{"formula": "Na4ZnCdS4", "sg": "I222", "xc": "PBEsol", "remark": "doubtful: the cell and its end members may not have kept one structure", "mixing enthalpy with respect to Ibam Na2ZnS2 and Ibam Na2CdS2 [meV per atom]": 5.842}